DFT results

When wurtzite Al0.67Sc0.33N with Ga on 16.7% of the cation sites ((0001) film at 0% biaxial strain, one quasi-random Al24Sc16Ga8N48 cell) is calculated with DFT (PBEsol) (remark: not checked against measurements), the unit-cell dimension a is 3.273 angstrom and the c is 5.039 angstrom.
When the gas-phase oxidative addition MoCp2 + HI → MoHCp2I is calculated with ωB97X-D3(BJ), the Hirshfeld stockholder charge of the first reactant's molybdenum atom is 0.36 e, the second reactant's reacting I–H bond length is 1.61 angstrom, the Mayer bond index for the I-H bond that reacts in the second reactant is 0.99 and the q_Hirshfeld(I) in reactant 2 is -0.06 e.